Crystal, Symmetry, Case, Theory, Remark, Result
monoclinic Sr3Cd2P4, No. 12, -, PET-MAD-S 1.6 (machine-learned potential), -, formation energy -0.98 eV atom⁻¹
rhombohedral Zn2Cd3S3Se2, No. 160, -, HSE, -, calculated smallest direct gap 1.602 eV
Al3NiRh, P3m1, -, DFT-LDA, -, formation energy -0.74 eV atom⁻¹
rhombohedral Ti2Ni3Cu3, No. 155, -, GGA-PBEsol, -, mean density of states in a window of roughly ±0.2 eV centred on E_F 0.493 states/eV per atom
rhombohedral MnFe2Al4, No. 166, -, HSE, doubtful: it includes the strain energy of another functional's geometry, formation energy -0.10 eV atom⁻¹
trigonal VMo2O8, No. 164, -, SCAN, -, magnetic moment 0.09 Bohr magnetons per atom
triclinic CuZn2P2O8, No. 2, -1.2% isotropic strain within the (100) plane, HSE, -, cell volume per atom 11.1 Å^3/atom
tetragonal LiZrPdIn, No. 129, in the unit cell of LiZrNiIn, r²SCAN, -, mean density of states in a window of roughly ±0.2 eV centred on E_F 0.479 states/eV per atom